Simulation summary

Gd₃Se₂F₄ (I4/mmm, tetragonal)
functional: DFT-PBEsol
average volume per atom: 17 Å³ per atom

Cu9Zn2 (C2/m)
functional: DFT-r2SCAN
average volume per atom: 12 Å³ per atom

In₅N₂Sb₃ (Immm, orthorhombic)
functional: SevenNet-0 (machine-learned potential)
remark: doubtful: the cells may differ in a second way, such as a distortion that only some of them made, so their differences needn't come from the stated change
average volume per atom: 23 Å³ per atom

InFeRh4Al2 (P4/mmm)
functional: r²SCAN+rVV10
remark: not the ground state
average volume per atom: 14 Å³ per atom

Co4ZnIn3 (P4/mmm)
functional: AM05
average volume per atom: 14 Å³ per atom

MnNi₂In₃ (P4/mmm, tetragonal)
functional: DFT-HSE06
average volume per atom: 17 Å³ per atom

Sc₆GeTe₄S (C2/m, monoclinic)
functional: DFT-PBEsol
average volume per atom: 23 Å³ per atom

Nb₃Ni₄ (I4/mmm, tetragonal)
functional: DFT-r2SCAN
average volume per atom: 14 Å³ per atom

TiVSn₂S₈ (P2/m, monoclinic)
functional: rev-vdW-DF2
average volume per atom: 21 Å³ per atom

Ta₂MoWCo₈ (P4̄m2, tetragonal)
functional: DFT-PBEsol
average volume per atom: 12 Å³ per atom

PdPt₂NiGe₂ (P3m1, trigonal), at 3 GPa
functional: DFT-r2SCAN
average volume per atom: 15 Å³ per atom

TiTaNb (P3m1, trigonal)
functional: DFT-r2SCAN
average volume per atom: 18 Å³ per atom